First-principles data

Task: estimate the r2SCAN meta-GGA result for an ultrathin sheet of InCl3 (on the lattice of InBr3).
Answer: conduction-band effective mass 0.81 m_e

Q: What does rVV10 give for C7BrF4N [Pna21] (at 2 GPa)?
A: The conduction-band effective mass is 2.72 m_e.

Task: estimate the MN15-L result for SrTlO6Br [P312] (on the lattice of SrTlO6I).
Answer: conduction-band effective mass 0.38 m_e

Task: estimate the r2SCAN meta-GGA result for Na2TlInBr4 [Imma].
Answer: conduction-band effective mass 0.51 m_e

Task: estimate the r2SCAN meta-GGA result for RbNaIrF6 [P312] (remark: doubtful).
Answer: conduction-band effective mass 9.16 m_e

Task: estimate the DFT (PBEsol) result for TiSiC2 [P63mc] (+1.5% uniaxial strain along [11-20]).
Answer: conduction-band effective mass 0.66 m_e

Q: What does HSE06 hybrid DFT give for ZnInGaSe3Te [P1] (-1.2% uniaxial strain along [100])?
A: The conduction-band effective mass is 0.16 m_e.

Q: What does optB88-vdW give for Ge2H4O2SSe [Pc] (at 3 GPa)?
A: The conduction-band effective mass is 0.65 m_e.